Computed values

Compound, Symmetry, System, Method, Result
YTi2Mn3, P4/mmm, on the lattice of YTi2Ru3, PBEsol+DMFT, largest lasting moment of a d shell in the paramagnet 2.007 μB; largest instantaneous moment of a d shell 2.709 μB
Ta2NbPt, Fm-3m, -, PBEsol+DMFT, largest lasting moment of a d shell in the paramagnet 0.000 μB; largest instantaneous moment of a d shell 1.667 μB; mass enhancement of the quasiparticles 1.018
VZrCN, R-3m, on the lattice of VTiCN, PBEsol+DMFT, largest lasting moment of a d shell in the paramagnet 0.184 μB; largest instantaneous moment of a d shell 1.728 μB; mass enhancement of the quasiparticles 1.200
BaSrZrNbO6, F-43m, -, PBEsol+DMFT, largest lasting moment of a d shell in the paramagnet 0.270 μB; largest instantaneous moment of a d shell 1.462 μB; mass enhancement of the quasiparticles 1.261
Ta2NbAsN2, "Amm2, No. 38", -, PBEsol+DMFT, largest lasting moment of a d shell in the paramagnet 0.020 μB; largest instantaneous moment of a d shell 1.631 μB; mass enhancement of the quasiparticles 1.042
TiIrZnAl, "F-43m, No. 216", -, PBEsol+DMFT, largest lasting moment of a d shell in the paramagnet 0.052 μB; largest instantaneous moment of a d shell 1.617 μB
ScNi2P2, I4/mmm, -, PBEsol+DMFT, largest lasting moment of a d shell in the paramagnet 0.006 μB; largest instantaneous moment of a d shell 0.952 μB; mass enhancement of the quasiparticles 1.114
vanadium aluminium carbide MAX phase, "P6_3/mmc, No. 194", uniaxially strained by +3% along [1-100], PBEsol+DMFT, largest lasting moment of a d shell in the paramagnet 0.139 μB; largest instantaneous moment of a d shell 1.796 μB; mass enhancement of the quasiparticles 1.218
L12 Pd3Sn, Pm-3m, -, PBEsol+DMFT, largest lasting moment of a d shell in the paramagnet 0.000 μB; largest instantaneous moment of a d shell 0.673 μB; mass enhancement of the quasiparticles 1.027
DyMn2O6, P-31m, -, PBEsol+DMFT, largest lasting moment of a d shell in the paramagnet 2.394 μB; largest instantaneous moment of a d shell 2.773 μB
Ti2Sn3S7Se3, P3m1, -, PBEsol+DMFT, largest lasting moment of a d shell in the paramagnet 0.046 μB; largest instantaneous moment of a d shell 1.431 μB
TiAlO3, "R-3, No. 148", -, PBEsol+DMFT, largest lasting moment of a d shell in the paramagnet 0.628 μB; largest instantaneous moment of a d shell 1.360 μB; mass enhancement of the quasiparticles 2.169